Computed values

compound  symmetry  method  result
Ba2Rh  Fm-3m  r2SCAN+SOC  density of states within about 0.2 eV of the Fermi energy 0.743 states/eV per atom
TaNbN2  Pmm2  DFT (LDA)  theoretical bandgap energy 0.0 eV